{"formula": "cubic boron monophosphide", "xc": "r2SCAN+rVV10", "magnetization M [μ_B/atom]": 0.0}